Computed values

Calculations on migration of the sodium interstitial in lanthanum(III) oxide (hexagonal, singly positive) with RPA+ on HSE06's orbitals (remark: this method missed its lab check) yield a ΔE_m for migration in the (0 0 1) plane of 1.73 eV.
Calculations on migration of the manganese interstitial in indium sesquioxide (bixbyite, triply positive, unpaired electrons: 4) with RPA+ on r²SCAN's orbitals (remark: r2SCAN's barrier changed by +0.40 eV from the smaller supercell to the larger, so it may not be converged in the cell's size; this method missed its lab check) yield a 3D migration barrier of 0.82 eV.
With RPA+ on HSE06's orbitals, we obtain for migration of the copper interstitial in silicon (net charge 0, unpaired electrons: 1) (remark: At the lowest form or the saddle a carrier is only weakly bound, and spreads over much of the supercell; HSE06's gap at that k-point is only 0.32 eV in one structure, and the RPA is unsure at small gaps; The program warned of gap_may_close and lost_moment) a 3D migration barrier of 0.24 eV.
With r2SCAN meta-GGA, we obtain for migration of the zinc interstitial in silicon carbide (space group F4̄3m, no. 216) (3C, doubly positive) a 3D migration barrier of 1.85 eV.
Calculations on migration of the lanthanum interstitial in hafnium dioxide (monoclinic, triply positive) with RPA+ on r²SCAN's orbitals (remark: In r2SCAN a form with the displaced host atom further from the guest, or the host further rearranged, lies up to 0.1 eV below the lowest compact form; this method missed its lab check) yield a diffusion barrier along [1 1 0] of 2.09 eV.
With RPA+ on r²SCAN's orbitals, we obtain for migration of the boron interstitial in titania (anatase, triply positive) (remark: this method missed its lab check) a 3D migration barrier of 1.21 eV.
With CCSD(T) embedded in RPA+, we obtain for O migration by the vacancy mechanism in SnO2 (rutile, charge +2) (remark: not checked against measurements) a barrier height for a single migration step of 2.61 Å (shortest jump length) of 0.96 eV.
With HSE06 hybrid DFT, we obtain for O migration by the interstitial mechanism in CdTe (zinc-blende, charge 0) (remark: this method missed its lab check) a 3D migration barrier of 1.06 eV.
Calculations on migration of the hydrogen interstitial in germanium (singly negative) with RPA+ on HSE06's orbitals (remark: The program warned of gap_may_close) yield a 3D migration barrier of 0.64 eV.
Calculations on migration of the hydrogen interstitial in cerium nickel tin hydride (CeNiSnH) (space group Pnma, no. 62) (path: the easiest) with r²SCAN on a learned potential's paths yield a migration energy ΔE_m of 0.38 eV.
Calculations on migration of the strontium interstitial in tausonite (strontium titanium oxide) (ion charge: 2, path: the easiest) with r²SCAN on a learned potential's paths yield a migration energy ΔE_m of 1.27 eV.
With HSE06 hybrid DFT, we obtain for Cu migration by the interstitial mechanism in SiGe (space group F-43m) (ordered zinc-blende, charge 0, unpaired electrons: 1) (remark: At the lowest form or the saddle a carrier is only weakly bound, and spreads over much of the supercell; The lowest form's or the saddle's largest moves, in the smaller cell and then in HSE06, add up to over 0.8 Å, so HSE06's value is less sure) a 3D migration barrier of 0.39 eV.